Simulation summary

monoclinic Co1 Si3 Zr3 in C2/m | PBEsol | near-Fermi-level density of states (DOS, window half-width ≈ 0.4 eV) 0.547 states/eV per atom